| formula | space group | system | method | average screening contribution to the Te 3d5/2 shift [eV] |
|---|---|---|---|---|
| ZrGeTe₄ | Cmc2₁ | element: Te | r2SCAN | 0.70 |